* Mo1 S1 Se3 Te2 W2 (space group P1), Cm ordering, 17% unlike pairs: optB86b-vdW (remark: doubtful: it includes the strain energy of another functional's geometry) energy relative to the Cm order with 42% unlike pairs -6.333 meV/atom
* C4 Ge1 Si3 (space group Cm), Cm ordering, 33% unlike pairs: WC (remark: doubtful: it includes the strain energy of another functional's geometry) energy relative to the Cm order with 42% unlike pairs -0.673 meV/atom
* Pb8 S5 Se3 (space group C2/m), C2/m ordering, 38% unlike pairs: r2SCAN energy relative to the Cm order with 42% unlike pairs -0.757 meV/atom
* Mg1 Se4 Zn3 (space group Cc): HSE06 energy relative to the Cm order with 42% unlike pairs -1.008 meV/atom
* Cl1 Hg1 I3 In2 Pb1 (space group P1), P1 ordering, 40% unlike pairs: WC (remark: doubtful: it includes the strain energy of another functional's geometry) energy relative to the Cm order with 42% unlike pairs 10.93 meV/atom